Computed values

formula & symmetry & system & functional & remark & result \\
\hline
reaction in which HF$_{2}$⁻, accompanied by NH$_{4}$⁺, splits the Si–N bond of the silicon nitride model fragment Si(NHSiH$_{3}$)(OH)$_{2}$-NHSiH$_{3}$ in an aqueous medium & - & 3 further explicit waters, etchant at 1 mol/L, its parts already together, associative path & LC-ωPBE-D3(BJ)/SMD//B3LYP-D4 & this method missed its lab check; ωB97M-V's Si-N barriers are far below those from measured etch rates & Gibbs energy barrier at 25 °C (largest rise from the reactants or any minimum reached first) 52.3 kJ/mol; log10 of the Eyring rate per bond in s⁻¹ (25 °C, 1 mol/L of preassociated etchant) 3.6 \\
monoclinic HfO2 & P21/c & F on O's site next to Si on Hf's site, charge 0, spin 1/2, on the O site with 3 Hf at a mean 2.08 Å, about C1 symmetry, nucleus: O with 1 Si at 1.72 Å and 3 Hf at 2.19 to 2.37 Å, 1.72 Å from the atom with the most spin & HSE06 hybrid DFT & - & isotropic ¹⁷O hyperfine coupling a -44.9 MHz; axial ¹⁷O hyperfine coupling b (A∥ = a + 2b) -6.32 MHz; quadrupole coupling eQVzz/h of ¹⁷O -3.02 MHz; field-gradient asymmetry η 0.33; net spin on the atom (in its Voronoi cell) 0.042 electrons; net s spin on the atom (in its PAW sphere) 0.005 electrons \\
amorphous 2:3:1 indium-gallium-zinc oxide & - & O atom (bonded to 2 In and 1 Ga; 3.02 Å from the defect) at an O vacancy holding two H (charge +2; as one H on metal and a hydroxyl; the missing O was bonded to 1 In, 2 Ga and 1 Zn; nearest metals Ga at 1.8 Å, Ga at 2.3 Å, In at 2.4 Å, Zn at 2.8 Å and Ga at 3.4 Å) & r2SCAN meta-GGA & such values missed their lab check; a learned potential made the glass; the sign means little, as η is near 1 & quadrupole coupling C_Q of ¹⁷O -2.12 MHz; field-gradient asymmetry η 0.95 \\
β-Si3N4(0001) with 6.0 NH2 and 6.0 NH per nm² & - & O atom (in C6H14O3V; bonded to V) of the adsorbed product of the step N-H* + VO(OiPr)3 → N-VO(OiPr)2* + iPrOH, coverage 0.67 per nm² & r2SCAN ΔSCF on r2SCAN+rVV10 geometries & not checked against measurements; the product may have lower forms; less sure, as electrons probably drifted into a level that the hole pulls down & core-level O 1s binding-energy shift (relative to O bonded to V in gaseous VO(OiPr)3) -1.65 eV; final-state (screening) part of the O 1s shift (relative to O bonded to V in gaseous VO(OiPr)3) -1.11 eV \\
w-ZnS:Cd with Cd at 41.7% of cation sites & - & stress-free, one quasi-random Zn28Cd20S48 cell, single domain & r2SCAN meta-GGA & not checked against measurements & piezoelectric constant d33 4.4 pm/V; piezoelectric constant d31 -2.5 pm/V; piezoelectric constant d15 -7.0 pm/V; piezoelectric constant d33,f of a clamped film (along c) 2.49 pm/V \\
α-quartz SiO$_{2}$ & No. 154 & Al$_{Si}$-H$_{i}$ associate, net spin 1 μB at charge -1 and 0 μB at charge -2 & r2SCAN + one-dimensional multiphonon theory with HSE06 coupling & one charge is never the lowest (negative U); the pair isn't bound at some charges; one vibration describes it poorly; the repulsion is overstated; depends on where the coupling is taken; such values missed their lab check badly, and real capture can be far faster & direct multiphonon capture cross-section at 300 K (electron capture at charge -1) 6.4e-22 cm² \\
hexagonal Ta$_{5}$N$_{6}$ & No. 193 & point defect Re$_{i}$ & r2SCAN meta-GGA & - & Bader charge of Re 1.14 e; magnetic moment of Re 0 μB; relaxation volume 7.3 Å³; shortest Re-N distance 2.10 Å; shortest Re-Ta distance 2.67 Å \\
hydroxylated monoclinic ZrO$_{2}$(001) with 7.5×10¹⁴ cm⁻² bridging OH groups & - & reaction O-H* + Ta(NMe2)5 → O-Ta(NMe2)4* + HNMe2 (first ligand exchange), 1.07 nm² cell & rev-vdW-DF2//r2SCAN+rVV10 & r2SCAN+rVV10 missed its lab check on barriers; the path ends above the lowest product, and the step's own rise may be far lower & overall barrier (largest rise from any state to a later one, desorption included) 0.85 eV \\
reaction Ru(Me-amd)2(CO)2* → Ru(Me-amd)(CO)2* + Me-amd* on Ru(0001) precovered with 1.9 Me-amd per nm² & - & 1.59 nm² cell, Me-amd: N,N'-dimethylacetamidinate & harmonic transition-state theory on r2SCAN+rVV10//rev-vdW-DF2 & the same calculation in rev-vdW-DF2 missed its lab check on clean surfaces' barriers; may be too fast, as any rise to the separated fragments isn't counted & log10 of the forward rate constant in s⁻¹ (200 °C) 10.1; log10 of the forward rate constant in s⁻¹ (300 °C) 10.9; log10 of the forward rate constant in s⁻¹ (400 °C) 11.4; log10 of the reaction probability per collision from the gas (300 °C, if the layer doesn't block it) 0.0 \\
interstitial hydrogen in amorphous indium tungsten oxide (In:W = 14:1) & - & 156-atom sample no. 1, Fermi level at the conduction band minimum, against ½H2 & DD-PBE0 & a learned potential made the glass; the activation energy is too high, to judge by measurements on In-Ga-Zn oxides & lowest formation energy plus long-range migration barrier (charge +1) 0.18 eV \\
interstitial oxygen near the interface between amorphous HfO$_{2}$ and the underlying amorphous InGaZnO$_{4}$ & - & 1.1 Å into the amorphous HfO2 from interface 2, bonded to 1 Hf + 1 O + 1 Zn at charge +2, bonded to 3 Hf at charge -2 & HSE06 hybrid DFT & one site in one model; this method missed its lab check & isotropic O-17 hyperfine coupling of the atom with the most spin (charge state -1) -54.6 MHz \\
bare anatase TiO$_{2}$(001) surface & - & etch step CHF3(g) → CF2 (near the surface, with no covalent bond to it) + F (on 1 Ti) + H (on 1 O), with the surface's Ti-O parted (CHF3 breaking its C-F bond), 1.28 nm² cell & ωB97M-V//r2SCAN+rVV10 & not checked against measurements; a higher saddle may lie on the way; other bonds change too; the saddle covers only a later part of the step; the saddle covers only part of the step; the surface is metastable, as it has a lower form & reverse barrier 0.40 eV \\
HCO adsorbate on Ir(211) precovered with ethylcyclopentadienyl at an areal density of 1.6 nm⁻² & - & 1.82 nm² cell & rev-vdW-DF2 & this method missed its lab check on clean surfaces; the clean surface's cell may differ in width & change in adsorption energy from the clean surface (positive if weaker) 0.00 eV \\
hexagonal MoC & No. 187 & vacancy-mediated migration of Pd, on Mo's site, paired with a vacancy of Mo & r2SCAN meta-GGA & this method missed its lab check & activation energy of diffusion at a fixed vacancy concentration 2.38 eV \\
gaseous LaPhCl2 & - & name: dichloro(phenyl)lanthanum & binary-encounter-Bethe (BEB) theory on G0W0 levels//ωB97X-D3(BJ) & not checked against measurements & peak total electron-impact ionization cross section 26.8 Å²; electron energy at the peak of the ionization cross section 68 eV \\
rhombohedral CoPtO$_{2}$ & No. 166 & delafossite structure, in tension along [10-10], other stresses relaxed & r2SCAN meta-GGA & - & transverse strain (along [-12-10], at 15% tensile strain) -3.1 %; transverse strain (along [-12-10], at 17.5% tensile strain) -3.4 %; transverse strain (along [-12-10], at 20% tensile strain) -3.6 %; transverse strain (along [-12-10], at 22.5% tensile strain) -3.8 %; transverse strain (along [-12-10], at 25% tensile strain) -3.9 % \\